gas-phase reaction Al(Me-amd)(C2H5)2 → Al(Me-amd)(C2H5)(CH2) + CH3, Me-amd: N,N'-dimethylacetamidinate | r2SCAN-D4//PBE0-D3(BJ) (remark: not checked against measurements) | molar enthalpy of reaction at 298 K 315.7 kJ/mol
Al in place of one Si atom 5.1 Å below the Si-terminated C49-TiSi2(021) surface, axes a < c < b | RPBE on rescaled rev-vdW-DF2 geometries (remark: the same calculation in rev-vdW-DF2 missed its lab check on pure metals; the real surface would probably be partly covered by its own adatoms) | formation energy of substitutional Al on the Si site (referenced to the elemental solids) 0.14 eV